{"formula": "Ti2HgBr4", "sg": "C2/m", "xc": "MS0", "calculated band gap [eV]": 0.33}
{"formula": "Ba3Ag5", "case": "(110) film, about 9 Å thick, with Ca for the outermost Ba", "xc": "DFT-PBEsol", "calculated band gap [eV]": 0.00}
{"formula": "VMo6(10-11) surface", "sg": "R-3m", "case": "film 7.5 angstroms in thickness", "xc": "HSE12s", "calculated band gap [eV]": 0.00}
{"formula": "Ca2HfPbO6", "sg": "P2_1/c", "xc": "DFT-HSE06", "calculated band gap [eV]": 4.05}
{"formula": "Mn2Ga5", "case": "slab cut parallel to the (100) plane, approx. thickness 9 Å, In instead of the outermost Ga", "xc": "DFT-HSE06", "calculated band gap [eV]": 0.00}
{"formula": "NiAu2Zn3", "sg": "P4/mmm", "xc": "DFT-PBEsol", "calculated band gap [eV]": 0.00}
{"formula": "CuInSiSe4", "sg": "C2", "xc": "optB86b-vdW", "calculated band gap [eV]": 1.04}
{"formula": "WIr3Co2(110) surface", "sg": "C2/m", "case": "film 7.6 angstroms in thickness", "xc": "DFT-HSE06", "calculated band gap [eV]": 0.00}